Computed values

The (10-10) surface of Sm3Hg5Cd [P63/mcm] was studied in r²SCAN (remark: on the SmHgCd side of (10−10), next to Hg and Sm), where its H2 dissociated-state energy with the fragments next to each other (r2SCAN meta-GGA) equals -0.55 eV.
Within r²SCAN, a (010) slab of monoclinic Ag2CdSiTeS3 [Cm, monoclinic] (remark: on (010), next to Ag, Cd and S) is found to have a H2 dissociated-state energy with the fragments next to each other (r2SCAN meta-GGA) of -0.05 eV.
Within r²SCAN, a (001) slab of tetragonal YNbSi [P4/nmm, tetragonal] (remark: on (001), next to Y) is found to have a H2 dissociated-state energy with the fragments next to each other (r2SCAN meta-GGA) of -1.05 eV.
Within r²SCAN, a (10-14) slab of hexagonal Th2NiP2 [P63/mmc, hexagonal] (remark: on (10−14), next to Ni and Th) is found to have a H2 dissociated-state energy with the fragments next to each other (r2SCAN meta-GGA) of -1.49 eV.
A (001) slab of monoclinic Ce2AlGe6 [C2/m, monoclinic] was studied in r²SCAN (remark: on (001), next to Ge), where its H2 dissociated-state energy with the fragments next to each other (r2SCAN meta-GGA) equals -0.46 eV.
Within r²SCAN, a (113) slab of orthorhombic Ca2AuGa5 [Amm2, orthorhombic] (remark: on the AuGa side of (113), next to Ca and Ga) is found to have a H2 dissociated-state energy with the fragments next to each other (r2SCAN meta-GGA) of -0.59 eV.
A (001) slab of scheelite-type lutetium orthovanadate was studied in r²SCAN (remark: on (001), nearest to O and V), where its H2 dissociated-state energy with the fragments next to each other (r2SCAN meta-GGA) equals 0.67 eV.
A (010) slab of orthorhombic Ag2S (silver sulphide) [Cmcm, orthorhombic] was studied in r²SCAN (remark: on (010), next to Ag and S), where its H2 dissociated-state energy with the fragments next to each other (r2SCAN meta-GGA) equals 1.13 eV.
A (100) slab of monoclinic Sc2Zr [C2/m, monoclinic] was studied in r²SCAN (remark: on (100), next to Sc and Zr), where its H2 dissociated-state energy with the fragments next to each other (r2SCAN meta-GGA) equals -1.53 eV.
The (110) surface of BaIrO3 [C2/c] was studied in r²SCAN (remark: on the second side of (110), next to O), where its H2 dissociated-state energy with the fragments next to each other (r2SCAN meta-GGA) equals -2.12 eV.
A (010) slab of orthorhombic CeTe2S [Cmcm, orthorhombic] was studied in r²SCAN (remark: on (010), next to Ce and Te), where its H2 dissociated-state energy with the fragments next to each other (r2SCAN meta-GGA) equals 1.85 eV.
Within r²SCAN, the (001) surface of Nd2AlGe6 [C2/m] (remark: on (001), next to Ge) is found to have a H2 dissociated-state energy with the fragments next to each other (r2SCAN meta-GGA) of -0.31 eV.
Within r²SCAN, the (021) surface of ZrTi2O [Cmmm] (remark: on (021), next to Ti and Zr) is found to have a H2 dissociated-state energy with the fragments next to each other (r2SCAN meta-GGA) of -2.37 eV.
Within r²SCAN, a (10-1) slab of monoclinic Hf2NiP [P21/m, monoclinic] (remark: on (10−1), next to Hf and Ni) is found to have a H2 dissociated-state energy with the fragments next to each other (r2SCAN meta-GGA) of -1.73 eV.
Within r²SCAN, a (110) slab of tetragonal Zr2N [P42/mnm, tetragonal] (remark: on (110), next to Zr) is found to have a H2 dissociated-state energy with the fragments next to each other (r2SCAN meta-GGA) of -2.32 eV.
A (010) slab of monoclinic Cu2CdSiTe3Se [Cm, monoclinic] was studied in r²SCAN (remark: on (010), next to Cd, Cu and Te), where its H2 dissociated-state energy with the fragments next to each other (r2SCAN meta-GGA) equals 0.29 eV.
Within r²SCAN, the (001) surface of wulfenite (PbMoO4) [I41/a] (remark: on (001), next to Mo and O) is found to have a H2 dissociated-state energy with the fragments next to each other (r2SCAN meta-GGA) of 0.83 eV.
A (10-10) slab of hexagonal nickel antimonide was studied in r²SCAN (remark: on (10−10), next to Ni and Sb), where its H2 dissociated-state energy with the fragments next to each other (r2SCAN meta-GGA) equals 0.22 eV.
Within r²SCAN, a (10-10) slab of hexagonal Zr5Sn3C [P63/mcm, hexagonal] (remark: on (10−10), next to Zr) is found to have a H2 dissociated-state energy with the fragments next to each other (r2SCAN meta-GGA) of -1.26 eV.
Within r²SCAN, the (131) surface of Ti4Fe2As3 [Amm2] (remark: on the FeAs side of (131), next to Fe and Ti) is found to have a H2 dissociated-state energy with the fragments next to each other (r2SCAN meta-GGA) of -1.52 eV.
Within r²SCAN, a (110) slab of antiperovskite Ca3BiN [Pm-3m, cubic] (remark: on (110), nearest to Ca and N) is found to have a H2 dissociated-state energy with the fragments next to each other (r2SCAN meta-GGA) of -1.96 eV.
Within r²SCAN, a (10-11) slab of rhombohedral Ca2Pd5Au12 [R-3m, rhombohedral] (remark: on (10−11), next to Au and Pd) is found to have a H2 dissociated-state energy with the fragments next to each other (r2SCAN meta-GGA) of -0.63 eV.
Within r²SCAN, a (102) slab of tetragonal BeZnGe2As4 [I-42m, tetragonal] (remark: on (102), next to As and Ge) is found to have a H2 dissociated-state energy with the fragments next to each other (r2SCAN meta-GGA) of -0.94 eV.
Within r²SCAN, a (010) slab of monoclinic Ag2HgGeSeS3 [Cm, monoclinic] (remark: on (010), next to Ag, Hg and S) is found to have a H2 dissociated-state energy with the fragments next to each other (r2SCAN meta-GGA) of 0.10 eV.